formula  symmetry  functional  cell volume per atom [A^3/atom]
Ti5VGa6  Immm  r2SCAN meta-GGA  15.2